First-principles data

We ran HSE on the complex formed by an In-on-Ga substitution and interstitial F in gallium(III) nitride (charge 0, spin 1/2, about C1 symmetry, nucleus: Ga with 4 N at 1.93 to 1.99 Å and 1 F at 2.01 Å, 1.99 Å from the atom with the most spin) (remark: this charge is never the stable one; the isotropic part lacks core polarization) and found that its gallium-69 contact hyperfine constant is -58.3 MHz and its Ga-69 dipolar hyperfine constant A_dip (A∥ = A_iso + 2A_dip) is -1.45 MHz.
We ran DD-PBE0 on HSE06 geometries on a Nb-on-Ga substitution in beta-gallia (charge +1, spin 1/2, on the Ga site with 6 O at a mean 2.00 Å, about Cs symmetry, nucleus: Ga with 4 O at 1.82 to 1.88 Å, 3.49 Å from the atom with the most spin, mean of 2 alike) (remark: rough, as it's sensitive to the k-mesh; the isotropic part lacks core polarization) and found that its gallium-69 contact hyperfine constant is 13.2 MHz and its Ga-69 dipolar hyperfine constant A_dip (A∥ = A_iso + 2A_dip) is 0.71 MHz.